First-principles data

Compound	Space group	Method	Remark	Result
BaAu12Ga6	R-3m	r2SCAN meta-GGA	-	absorption of a small sphere in water (400 to 700 nm) 19 μm²/μm³; absorption of a small sphere in water (700 to 1350 nm) 2.7 μm²/μm³
C4H8Br2CdO4Pb2	P-1	r²SCAN+rVV10	-	elastic constant (C11) 28.6 GPa; elastic constant (C12) 10.3 GPa; elastic constant (C13) 13.6 GPa; elastic constant (C22) 29.2 GPa; elastic constant (C23) 10.9 GPa; elastic constant (C33) 65.5 GPa
ScMgSb	No. 129	r2SCAN meta-GGA	-	mean Bader basin volume (Sc) 13.8 Å³; mean Bader basin volume (Mg) 10.8 Å³; mean Bader basin volume (Sb) 47.3 Å³
K6PuO6	No. 148	r²SCAN+U	-	electrons per atom (filled shells, O 2p) 4.9; band centre from the valence band top (filled shells, O 2p) -2.05 eV
Sr2Au3In6	No. 189	r2SCAN meta-GGA	-	interband ε2 (0.5 eV) 63; interband ε2 (0.75 eV) 72; interband ε2 (1 eV) 51; interband ε2 (1.25 eV) 35; interband ε2 (1.5 eV) 20; interband ε2 (2 eV) 19
KMnCrCl5	C2/c	r²SCAN+U+rVV10	-	quadrupole coupling size (Mn) 20.2 MHz; highest NQR line (Mn) 5.48 MHz; field gradient Vzz (Cr) -6.18 ×10²¹ V/m²; field gradient's asymmetry (Cr) 0.17; quadrupole coupling size (Cr) 22.4 MHz; highest NQR line (Cr) 11.3 MHz
Sc8P3Se4S	R-3m	r2SCAN meta-GGA	-	reflectance (450 nm) 26 %; reflectance (550 nm) 22 %; reflectance (633 nm) 22 %; reflectance (650 nm) 22 %
Zr3Rh4	No. 148	r2SCAN meta-GGA	-	colour CIELAB (L*) 77; colour CIELAB (a*) 0.00; colour CIELAB (b*) 2; colour CIELAB (C*) 2
epsilon-Fe2C	No. 162	r2SCAN meta-GGA	-	permittivity at 633 nm (ε1) 2.1; permittivity at 633 nm (ε2) 22
Zr2RuGa8	No. 123	r2SCAN meta-GGA	-	absorption of a small sphere in water (400 to 700 nm) 13 μm²/μm³; absorption of a small sphere in water (700 to 1350 nm) 5.3 μm²/μm³
double perovskite LiLa2MoO6	-	r²SCAN+U	-	elastic constant (C44) 72.2 GPa; elastic constant (C55) 61.7 GPa; elastic constant (C66) 48.6 GPa; elastic constant (C15) 15.9 GPa; elastic constant (C25) -9.7 GPa; elastic constant (C35) -3.3 GPa
TiTaS4	No. 12	r²SCAN+rVV10	metallic, and in good metals electrons carry most of the heat	bulk over shear modulus 1.37; longitudinal sound speed 4.21 km/s; transverse sound speed 2.56 km/s; mean sound speed 2.83 km/s; Debye temperature 314 K; minimum lattice thermal conductivity 0.72 W/(m K)
CrW2Se4S2	No. 7	r²SCAN+rVV10	-	states at Fermi level with spin-orbit coupling 0.25 per eV per atom
TiNbIn	No. 194	r2SCAN meta-GGA	-	reflectance (450 nm) 51 %; reflectance (550 nm) 58 %; reflectance (633 nm) 57 %; reflectance (650 nm) 57 %
Cs3Pb2CdBr9	No. 164	r²SCAN+rVV10 shifted to the HSE06 gap	-	refractive index at long wavelengths 2.01; electronic permittivity 4.05; refractive index at 589 nm 2.13; birefringence at long wavelengths 0.001; birefringence at 589 nm 0.003; Abbe number 9.8
SrAgGa	No. 194	r2SCAN meta-GGA	-	formation energy -0.4 eV per atom